Simulation summary

GGA-PBEsol predicts that HgGe4S5 (I4/mmm) has a ρ of 5.573 g/cm³, an average nearest-neighbor distance of 2.566 Å, a lattice constant a of 3.765 Å, a lattice parameter c of 27.38 Å and a ⟨dNN⟩ (Hg site, 6-fold coordination) of 2.749 Å.